{"formula": "O at the asymmetric 61.9° grain boundary (1 -5 5)/(-7 -1 1) (Σ17) in bcc Mo", "case": "lowest-energy configuration found, 2.82 solute atoms/nm²", "xc": "DFT-r2SCAN", "remark": "not checked against measurements; the solute changed the boundary's structure; a lower structure may exist", "segregation energy from its most stable site in bulk Mo (negative if bound) (mean per solute atom) [eV]": -2.59}
{"formula": "the gas-phase dissociative ionization e⁻ + ZnH(CF3) → ZnH + CF3⁺ + 2 e⁻", "xc": "B2GP-PLYP-D3(BJ)//ωB97X-D3(BJ)", "remark": "not checked against measurements", "thermochemical threshold energy at 0 K [eV]": 12.16}
{"formula": "SiO2 on Si(001) (model 2)", "case": "regular Si-Si bond with added H and Cl (charge 0; 1.0 Å into the Si from the interface; nearest its centre are Si at 1.2 Å, O at 1.4 Å and O at 1.5 Å) in a stack", "xc": "PBEsol on HSE06 geometries", "remark": "atoms' shifts narrowly missed their lab check; one small model of the interface", "initial-state Si 2p binding-energy shift caused by the defect (one atom 4.5 Å from the defect's centre) [eV]": -0.11, "initial-state O 1s binding-energy shift caused by the defect (one atom 4.5 Å from the defect's centre) [eV]": 0.00, "initial-state O 1s binding-energy shift caused by the defect (one atom 4.7 Å from the defect's centre) [eV]": 0.02, "initial-state Si 2p binding-energy shift caused by the defect (one atom 4.7 Å from the defect's centre) [eV]": 0.00, "initial-state Si 2p binding-energy shift caused by the defect (one atom 5.2 Å from the defect's centre, the lower in value of 2 sorts there) [eV]": -0.09, "initial-state Si 2p binding-energy shift caused by the defect (one atom 5.2 Å from the defect's centre, the higher in value of 2 sorts there) [eV]": 0.09}
{"formula": "elementary step TiBr4* + AlI2* → AlBrI2* + TiBr3* on the Al-terminated (110) surface of γ-TiAl", "xc": "rev-vdW-DF2", "remark": "this method puts whole depositions too far uphill", "reaction energy (each species adsorbed separately) [eV]": 0.25}
{"formula": "a free-standing (11-20) film of 3 cation layers cut from hexagonal (P-3m1) La2O3", "case": "indexed on a 3.9 × 3.9 × 6.1 Å cell, bare", "xc": "r2SCAN+rVV10", "remark": "not checked against measurements", "mean bond length of O bound to 3 cations (at the surface) [Å]": 2.39, "mean Bader charge of O bound to 3 cations (at the surface) [e]": -1.37}
{"formula": "bixbyite indium oxide", "case": "Ga at the In position (Ga_In), on In bonded to 6 O at 2.18 Å on average, magnetization 1 μB per cell at charge +1 and 0 μB per cell at charge 0", "xc": "DD-r2SCAN", "remark": "from an extrapolated curve; such barriers missed their lab check, and real ones can be far lower", "Marcus capture barrier (electron capture at charge +1) [eV]": 0.55}
{"formula": "cuprite cuprous oxide", "case": "Zn at the Cu position (Zn_Cu)", "xc": "r2SCAN with HSE06 band edges", "remark": "spin-orbit coupling matters here, and is left out; this method missed its lab check", "transition level above valence band (+1/0) [eV]": 1.30, "transition level below conduction band (+1/0) [eV]": 0.73}
{"formula": "an isolated pair of neutral N and Ti atoms", "case": "lowest electronic state found, head-on collision, by centre-of-mass energy", "xc": "scalar-relativistic r2SCAN", "remark": "not checked against measurements", "distance of closest approach (at 300 eV) [Å]": 0.542, "distance of closest approach (at 1000 eV) [Å]": 0.3445, "distance of closest approach (at 3000 eV) [Å]": 0.2117}
{"formula": "anatase titanium dioxide", "sg": "I4_1/amd, no. 141", "case": "Rh at the Ti position (Rh_Ti)", "xc": "DD-RSH-CAM", "remark": "less sure for a partly filled d or f shell", "transition level above valence band (+3/+1) [eV]": 1.60, "transition level below conduction band (+3/+1) [eV]": 3.06, "transition level above valence band (+1/0) [eV]": 1.63, "transition level below conduction band (+1/0) [eV]": 3.03, "transition level above valence band (0/-1) [eV]": 2.39, "transition level below conduction band (0/-1) [eV]": 2.27}
{"formula": "dried a-SiO2 with strained, exposed Si sites and 1.4 free OH/nm²", "case": "reaction MoOCl4 → MoOCl2* + Cl* + Cl* (in which further bonds part too, opening one of the surface's Si-O bonds), surface cell area 1.45 nm², p = 10 Pa", "xc": "transition-state theory on optB88-vdW//r2SCAN+rVV10", "remark": "r2SCAN+rVV10 missed its lab check on sticking probabilities; a lower path may exist; one patch of a glass that a learned potential made; the slab has a lower form; with estimated vibrations", "log10 of the rate constant of the reaction from the adsorbed state in s⁻¹ (250 °C)": 12.2}
{"formula": "RuCl2(CO)3 on Al-terminated RuAl(100)", "xc": "RPBE//rev-vdW-DF2", "remark": "the same calculation in rev-vdW-DF2 missed its lab check on binding energies; some starts fell apart, so it may be short-lived", "harmonic free energy of adsorption at 10 Pa (200 °C) [eV]": -1.84, "harmonic free energy of adsorption at 10 Pa (300 °C) [eV]": -1.55, "harmonic free energy of adsorption at 10 Pa (400 °C) [eV]": -1.27}
{"formula": "clean (111) surface of copper", "case": "reaction Ru(EtCp)2 → C14H17Ru* + H* (by C-H scission; Ru(EtCp)2 = bis(ethylcyclopentadienyl)ruthenium) at a full inhibitor layer of butylphosphonic acid (bound by BuPO3H2 → PC4H10O3* + ½ H2; 5.4 per nm²), less one molecule per cell,, cell footprint 1.48 nm²", "xc": "optB88-vdW//r2SCAN+rVV10", "remark": "not checked against measurements; the inhibitors move aside, over an unknown barrier; the reference layer relaxed to a lower form", "reaction energy (from the separated reactants to the adsorbed products) [eV]": 1.85}
{"formula": "H_i in amorphous InGaZnO4 with a low mass density of 4.75 g/cm³", "case": "mean value over the sites", "xc": "HISS + transition-state theory with r2SCAN prefactors", "remark": "a learned potential made the glass; not checked against measurements; in r2SCAN it would probably ionise first at some sites; a larger cell would probably lower r2SCAN's barrier at some sites", "log10 of the lowest-barrier hop's rate per second (charge -1, from H on metal to a hydroxyl, at 100 °C)": -4.8, "log10 of the lowest-barrier hop's rate per second (charge -1, from H on metal to a hydroxyl, at 250 °C)": 0.4, "log10 of the lowest-barrier hop's rate per second (charge -1, from H on metal to a hydroxyl, at 400 °C)": 3.3}
{"formula": "germanium", "sg": "Fd-3m, no. 227", "case": "under [100] uniaxial tensile stress", "xc": "DFT-r2SCAN", "true tensile stress (at 15% tensile strain) [GPa]": 14.0, "true tensile stress (at 17.5% tensile strain) [GPa]": 15.4, "true tensile stress (at 20% tensile strain) [GPa]": 16.5, "true tensile stress (at 22.5% tensile strain) [GPa]": 17.4, "true tensile stress (at 25% tensile strain) [GPa]": 18.1, "true tensile stress (at 27.5% tensile strain) [GPa]": 18.0}
{"formula": "the gas-phase dissociative electron attachment e⁻ + CBr2I → CBr2⁻ + I", "xc": "B2GP-PLYP-D3(BJ)//ωB97X-D3(BJ)", "remark": "not checked against measurements", "thermochemical threshold energy at 0 K [eV]": -0.14}
{"formula": "a-In–Ga–Zn–O with cation ratio In:Ga:Zn = 1:3:2", "case": "O atom (bonded to 2 In and 1 Ga; 3.38 Å from the defect) at interstitial H (charge +1; as a hydroxyl; nearest metals Ga at 2.5 Å, Ga at 2.6 Å, In at 2.9 Å, In at 3.3 Å and Zn at 3.5 Å)", "xc": "LAK on r2SCAN geometries", "remark": "such values missed their lab check; a learned potential made the glass", "quadrupole coupling C_Q of ¹⁷O [MHz]": 4.61}
{"formula": "clean (10-10)-oriented GaN surface", "case": "neutral S atom on N's site, cell cross-section 1.32 nm² parallel to the surface", "xc": "r2SCAN+rVV10", "remark": "this method missed its lab check; the reference has a trapped carrier, so it depends on that one's depth", "segregation energy from the sixth atomic layer to the top atomic layer (negative if favourable) [eV]": -2.76, "segregation energy from the sixth atomic layer to the second atomic layer (negative if favourable) [eV]": -0.84, "segregation energy from the sixth atomic layer to the third atomic layer (negative if favourable) [eV]": -0.74, "segregation energy from the sixth atomic layer to the fourth atomic layer (negative if favourable) [eV]": -0.23}
{"formula": "Ru(0001) with 8.9 O per nm² on its terrace", "case": "etch step *RuO2 + *O → RuO3(g) (the Ru is an adatom, and takes O from the terrace), 1.01 nm² cell", "xc": "r2SCAN+rVV10", "zero-point correction to the activation barrier [eV]": -0.04, "zero-point correction to the reaction energy (to the separated products) [eV]": -0.06}
{"formula": "neutral Co atom interacting with a neutral Ni atom in vacuum", "case": "lowest electronic state found, head-on collision, vs. center-of-mass energy", "xc": "scalar-relativistic ωB97M-V", "remark": "not checked against measurements", "distance of closest approach (at 1 eV) [Å]": 1.715, "distance of closest approach (at 3 eV) [Å]": 1.588, "distance of closest approach (at 10 eV) [Å]": 1.379, "distance of closest approach (at 30 eV) [Å]": 1.167, "distance of closest approach (at 100 eV) [Å]": 0.935, "distance of closest approach (at 300 eV) [Å]": 0.722}
{"formula": "amorphous Al2O3 surface with 7.2 OH groups per nm²", "case": "band of the symmetric C-H stretch of CH3 bonded to Si (3 modes per cell) at the reacting site after the step O-H* + SiMe3(NMe2) → O-SiMe3* + HNMe2, cell covering 1.1 square nanometres", "xc": "r2SCAN+rVV10", "remark": "such values missed their lab check in r2SCAN+rVV10; one small patch, and a learned potential made the glass; the product may have lower forms", "harmonic wavenumber of the band's lowest mode [cm-1]": 2997, "harmonic wavenumber of the band's highest mode [cm-1]": 3008, "harmonic wavenumber (as seen by a field normal to the surface) [cm-1]": 3007, "harmonic wavenumber (as seen by a field parallel to the surface) [cm-1]": 3001}
{"formula": "gas-phase silyl group transfer between Pt(CH3)2(CO)2 and SiH4 producing Pt(SiH3)(CH3)(CO)2 and CH4", "xc": "transition-state theory with Eckart tunneling on CCSD(T)//ωB97X-D3(BJ)", "remark": "not checked against measurements; its basis overbinds saddles with such heavy atoms, so the barrier is probably too low", "log10 of the rate constant in cm³ molecule⁻¹ s⁻¹ (100 °C, high-pressure limit)": -26.6, "log10 of the rate constant in cm³ molecule⁻¹ s⁻¹ (200 °C, high-pressure limit)": -23.9, "log10 of the rate constant in cm³ molecule⁻¹ s⁻¹ (300 °C, high-pressure limit)": -22.0, "log10 of the rate constant in cm³ molecule⁻¹ s⁻¹ (400 °C, high-pressure limit)": -20.7}
{"formula": "AB-type thermal ALD process for Ir on Ir(111) (A = Ir(cod)Cp, B = N2H4)", "case": "doses: 10 Pa for 2 s then 100 Pa for 10 s, with 5 s purges, cod: 1,5-cyclooctadiene", "xc": "a mean-field microkinetic model on rev-vdW-DF2 (worse than guessing on published processes)", "remark": "this model missed its lab check; the model has no sink for the precursor's carbon, so any that stays limits growth; self-limited growth, with solid C favoured; the cycles swing, perhaps falsely, and their mean is taken", "net Ir growth per cycle (400 °C) [atoms/nm²]": 0.29}
{"formula": "gaseous MoCp(OH)2", "case": "name: (cyclopentadienyl)dihydroxomolybdenum", "xc": "PBE0-D3(BJ)//ωB97X-D3(BJ)", "remark": "a ground state's spin is unsure", "electronic energy of the quartet relative to the doublet [eV]": -0.10}
{"formula": "Si3Ge (space group P-4m2) with 12.5% of the Ge atoms replaced by As (1.5×10²¹ cm⁻³)", "case": "ordered alloy phase, periodic dopants in the neutral charge state, undoped r2SCAN lattice vectors, spin-orbit effects omitted", "xc": "HSE06 on r2SCAN geometries", "remark": "this method missed its lab check", "optical effective mass along c (undoped host with as many electrons in rigid bands) [m_e]": 0.470, "optical effective mass perpendicular to c (undoped host with as many electrons in rigid bands) [m_e]": 0.435}
{"formula": "gas-phase dissociative ionization e⁻ + Ru(OMe)3 → Ru(OMe)2 + OCH3⁺ (rearranged) + 2 e⁻", "xc": "ωB97M-V//ωB97X-D3(BJ)", "remark": "not checked against measurements", "thermochemical threshold energy at 0 K [eV]": 9.93}
{"formula": "the gas-phase abstraction TaF5 + SiH3 → TaF4 + SiH3F", "xc": "CCSD(T)//ωB97X-D3(BJ)", "remark": "the same calculation in ωB97M-V missed its lab check on activation energies; strong spin-orbit coupling is left out; its basis overbinds saddles with such heavy atoms, so the barrier is probably too low", "activation enthalpy at 298 K (from separated reactants, doublet path) [kJ/mol]": 14.6}
{"formula": "tetragonal (P42/nmc) phase of Hf0.5Zr0.5O2 doped with Sr on 6.25% of cation sites, with 3.12% of the O sites vacant for charge compensation", "case": "polar-phase (111) in-plane lattice, ε_∥ = -2%, this phase in its lowest-energy epitaxial orientation, single quasirandom Hf15Zr15Sr2O62 supercell", "xc": "DFT-PBEsol", "remark": "the same calculation in r2SCAN+rVV10 missed its lab check; the tetragonal cell is distorted, and is tetragonal only on average", "mean static permittivity (at fixed strain)": 28.7, "static permittivity normal to the film (at fixed strain, with its fourfold axis at about 55° to the film's normal)": 31.4, "lowest principal static permittivity (at fixed strain)": 27.0, "middle principal static permittivity (at fixed strain)": 27.6, "highest principal static permittivity (at fixed strain)": 31.6}
{"formula": "bare Ru(0001) versus amorphous Si3N4 with 4.3 NH2 and 4.3 NH per nm²", "case": "initial uptake of bis(ethylcyclopentadienyl)ruthenium after the inhibitor (dimethylamino)trimethylsilane (100 Pa; a layer with a one-molecule gap in each cell wherever it stays), precursor at 10 Pa", "xc": "transition-state theory on rev-vdW-DF2//r2SCAN+rVV10 (no better than guessing on published processes)", "remark": "this method missed its lab check on sticking probabilities; first steps on ideal surfaces, not a film's selectivity; one patch of a glass that a learned potential made; the slab has a lower form; this approach missed its lab check on selectivity; uptake on Ru(0001) may be too high; uptake on Si3N4 is rough", "log10 of the uptake rate on Ru(0001) over that on Si3N4 (150 °C)": 24.3, "log10 of the uptake rate on Ru(0001) over that on Si3N4 (250 °C)": 20.7, "log10 of the uptake rate on Ru(0001) over that on Si3N4 (350 °C)": 18.2}
{"formula": "silicon", "case": "C-As pair (C_i–As_Si), μ_tot(q = 0) = 1 μB, μ_tot(q = -1) = 0 μB", "xc": "DD-r2SCAN", "remark": "it has rearranged away from the named sites; such values missed their lab check", "emission width at 0 K (electron capture at charge 0) [eV]": 0.13, "emission width at 0 K (hole capture at charge -1) [eV]": 0.13}
{"formula": "shorted Hf0.5Zr0.5O2-based FeCAP (Pca21 phase, (001) orientation) with CoSi2(001) electrodes terminated by silicon", "case": "6 cation planes thick, ordered alloy, fluorite-type CoSi2 strained to fit the film, abrupt single-domain model, polarization counted from cubic fluorite, at the interface that the polarization points toward", "xc": "r2SCAN+rVV10", "remark": "not checked against measurements; the electrode is strained by up to 5.1%", "distance from the film's outermost cations to the electrode's first plane [Å]": 2.31, "buckling of the electrode's first plane [Å]": 0.07, "Bader charge of the nearer half of the electrode [e/nm²]": 1.60, "mean Bader charge of the film's outermost O [e]": -1.49, "greatest height of the film's O beyond its outermost cations [Å]": 0.62}
{"formula": "a vacancy of Se in free-standing monolayer WSSe (Janus 2H)", "xc": "r2SCAN+rVV10", "most stable charge with Fermi level in mid gap [e]": 0.00}
{"formula": "B substituting for one Si atom in the top layer of Si/Ti-terminated TiSi(210)", "case": "axes b < c < a", "xc": "BEEF-vdW on rescaled rev-vdW-DF2 geometries", "remark": "the same calculation in rev-vdW-DF2 missed its lab check on pure metals", "substitution energy (B taken from gaseous BH3 minus 3/2 H2, Si returned to solid Si) [eV]": 0.30, "segregation energy (from the like site 5.0 Å deep, negative if this site is favored) [eV]": 0.69}